tetragonal Sr₂ScO₄ [I4/mmm, No. 139] by SevenNet-0 (machine-learned potential) -> elastic constant C44 37.71 GPa, Poisson's ratio from the Hill-averaged bulk and shear moduli 0.312, longitudinal sound velocity vl (polycrystalline) 6.396 km s⁻¹, shear sound speed (polycrystalline) 3.343 km s⁻¹, Debye temperature from elastic constants 446.9 K
tetragonal HgZn₄Te₅ [I4̄, No. 82] by PET-OMAD-S (machine-learned potential) -> elastic constant C44 28.16 GPa, ω_max(Γ) of the simulation cell 184.8 cm-1, Poisson's ratio from the Hill-averaged bulk and shear moduli 0.312, longitudinal sound velocity vl (polycrystalline) 3.437 km s⁻¹, shear sound speed (polycrystalline) 1.797 km s⁻¹, Debye temperature from elastic constants 194.4 K
rhombohedral CdB₂GeO₆ [R3̄, No. 148] by PET-OMat-S (machine-learned potential) -> elastic constant C44 40.86 GPa, Poisson's ratio from the Hill-averaged bulk and shear moduli 0.303, longitudinal sound velocity vl (polycrystalline) 6.754 km s⁻¹, shear sound speed (polycrystalline) 3.587 km s⁻¹, Debye temperature from elastic constants 551.7 K
NdPdGa6 [P4/mmm] by SevenNet-l3i5 (machine-learned potential) -> elastic constant C44 9.76 GPa, Poisson's ratio from the Hill-averaged bulk and shear moduli 0.435, longitudinal sound velocity vl (polycrystalline) 3.522 km s⁻¹, shear sound speed (polycrystalline) 1.198 km s⁻¹, Debye temperature from elastic constants 151.1 K
rhombohedral Ta₄Mo₃ [R3̄m, No. 166] by MACE-MPA-0 (machine-learned potential) -> elastic constant C44 113.2 GPa, Poisson's ratio from the Hill-averaged bulk and shear moduli 0.351, longitudinal sound velocity vl (polycrystalline) 5.181 km s⁻¹, shear sound speed (polycrystalline) 2.483 km s⁻¹, Debye temperature from elastic constants 323.6 K
SrAl2O4 [Fd-3m] by PBEsol -> elastic constant C44 64.93 GPa, Poisson's ratio from the Hill-averaged bulk and shear moduli 0.400
tetragonal MgCdSn₂P₄ [I4̄, No. 82] by PET-OMAD-S (machine-learned potential) -> elastic constant C44 38.80 GPa, Poisson's ratio from the Hill-averaged bulk and shear moduli 0.295, longitudinal sound velocity vl (polycrystalline) 4.836 km s⁻¹, shear sound speed (polycrystalline) 2.607 km s⁻¹, Debye temperature from elastic constants 296.6 K
rhombohedral ZrTiNSe [R3m, No. 160] by PET-OMat-S (machine-learned potential) -> elastic constant C44 100.0 GPa, Poisson's ratio from the Hill-averaged bulk and shear moduli 0.259, longitudinal sound velocity vl (polycrystalline) 6.379 km s⁻¹, shear sound speed (polycrystalline) 3.640 km s⁻¹, Debye temperature from elastic constants 491.8 K
YFe2GeSi [I4mm] by PET-OMat-S (machine-learned potential) -> elastic constant C44 79.73 GPa, Poisson's ratio from the Hill-averaged bulk and shear moduli 0.276, longitudinal sound velocity vl (polycrystalline) 5.718 km s⁻¹, shear sound speed (polycrystalline) 3.181 km s⁻¹, Debye temperature from elastic constants 423.3 K
rhombohedral InGa₅Al₂As₈ [R3m, No. 160] by PBEsol -> elastic constant C44 34.42 GPa, Poisson's ratio from the Hill-averaged bulk and shear moduli 0.257, Vickers hardness (empirical model) 5.917 GPa, longitudinal sound velocity vl (polycrystalline) 4.915 km s⁻¹, shear sound speed (polycrystalline) 2.811 km s⁻¹, Debye temperature from elastic constants 325.2 K
tetragonal BaHgPH [P4/nmm, No. 129] by PET-MAD-S 1.6 (machine-learned potential) -> elastic constant C44 25.24 GPa, Poisson's ratio from the Hill-averaged bulk and shear moduli 0.275, longitudinal sound velocity vl (polycrystalline) 2.992 km s⁻¹, shear sound speed (polycrystalline) 1.666 km s⁻¹, Debye temperature from elastic constants 196.8 K
tetragonal RuCu₈ [I4/mmm, No. 139] by MACE-MPA-0 (machine-learned potential) -> elastic constant C44 88.76 GPa, Poisson's ratio from the Hill-averaged bulk and shear moduli 0.339, longitudinal sound velocity vl (polycrystalline) 4.847 km s⁻¹, shear sound speed (polycrystalline) 2.394 km s⁻¹, Debye temperature from elastic constants 346.6 K
trigonal Cu₂GaAl₂ [P3̄m1, No. 164] by SevenNet-l3i5 (machine-learned potential) -> elastic constant C44 25.89 GPa, Poisson's ratio from the Hill-averaged bulk and shear moduli 0.402, longitudinal sound velocity vl (polycrystalline) 4.817 km s⁻¹, shear sound speed (polycrystalline) 1.948 km s⁻¹, Debye temperature from elastic constants 265.5 K
tetragonal TiW₂Ir [P4₂/mmc, No. 131] by PET-OMat-S (machine-learned potential) -> elastic constant C44 91.44 GPa, Poisson's ratio from the Hill-averaged bulk and shear moduli 0.305, longitudinal sound velocity vl (polycrystalline) 5.083 km s⁻¹, shear sound speed (polycrystalline) 2.692 km s⁻¹, Debye temperature from elastic constants 357.7 K
trigonal Nb₄Ru₃Mo₂ [P3̄m1, No. 164] by PBEsol -> elastic constant C44 96.30 GPa, Poisson's ratio from the Hill-averaged bulk and shear moduli 0.334, longitudinal sound velocity vl (polycrystalline) 6.006 km s⁻¹, shear sound speed (polycrystalline) 2.998 km s⁻¹, Debye temperature from elastic constants 400.4 K
tetragonal MoFeIr₂ [I4̄m2, No. 119] by PET-OMat-S (machine-learned potential) -> elastic constant C44 198.0 GPa, Poisson's ratio from the Hill-averaged bulk and shear moduli 0.209, longitudinal sound velocity vl (polycrystalline) 5.049 km s⁻¹, shear sound speed (polycrystalline) 3.061 km s⁻¹, Debye temperature from elastic constants 420.7 K
SrHOBr [P63mc] by SevenNet-0 (machine-learned potential) -> elastic constant C44 8.98 GPa, Poisson's ratio from the Hill-averaged bulk and shear moduli 0.313, longitudinal sound velocity vl (polycrystalline) 3.688 km s⁻¹, shear sound speed (polycrystalline) 1.925 km s⁻¹, Debye temperature from elastic constants 232.5 K
RbCdP [P63/mmc] by PET-OMAD-S (machine-learned potential) -> elastic constant C44 13.54 GPa, Poisson's ratio from the Hill-averaged bulk and shear moduli 0.230, longitudinal sound velocity vl (polycrystalline) 3.654 km s⁻¹, shear sound speed (polycrystalline) 2.164 km s⁻¹, Debye temperature from elastic constants 231.2 K
rhombohedral Mg₃ZrRh₄ [R3̄m, No. 166] by PET-MAD-S 1.6 (machine-learned potential) -> elastic constant C44 71.85 GPa, Poisson's ratio from the Hill-averaged bulk and shear moduli 0.267, longitudinal sound velocity vl (polycrystalline) 5.436 km s⁻¹, shear sound speed (polycrystalline) 3.063 km s⁻¹, Debye temperature from elastic constants 408.0 K
PbHg3S4 [I-42m] by MACE-MPA-0 (machine-learned potential) -> elastic constant C44 0.83 GPa, Poisson's ratio from the Hill-averaged bulk and shear moduli 0.466, longitudinal sound velocity vl (polycrystalline) 2.519 km s⁻¹, shear sound speed (polycrystalline) 0.637 km s⁻¹, Debye temperature from elastic constants 70.32 K
Ba3HfSn2O9 [P-3m1] by PBEsol -> elastic constant C44 102.0 GPa, Poisson's ratio from the Hill-averaged bulk and shear moduli 0.243, longitudinal sound velocity vl (polycrystalline) 6.181 km s⁻¹, shear sound speed (polycrystalline) 3.601 km s⁻¹, Debye temperature from elastic constants 492.4 K
tetragonal FeCo₄Ge₃ [P4/mmm, No. 123] by MACE-MPA-0 (machine-learned potential) -> elastic constant C44 62.59 GPa, Poisson's ratio from the Hill-averaged bulk and shear moduli 0.376
tetragonal LiCu₂SbS₄ [I4̄, No. 82] by PBEsol -> elastic constant C44 31.94 GPa, Poisson's ratio from the Hill-averaged bulk and shear moduli 0.328, longitudinal sound velocity vl (polycrystalline) 4.702 km s⁻¹, shear sound speed (polycrystalline) 2.378 km s⁻¹, Debye temperature from elastic constants 294.8 K
cubic AuGaSn [F4̄3m, No. 216] by PBEsol -> elastic constant C44 12.38 GPa, Poisson's ratio from the Hill-averaged bulk and shear moduli 0.424, longitudinal sound velocity vl (polycrystalline) 3.153 km s⁻¹, shear sound speed (polycrystalline) 1.147 km s⁻¹, Debye temperature from elastic constants 138.8 K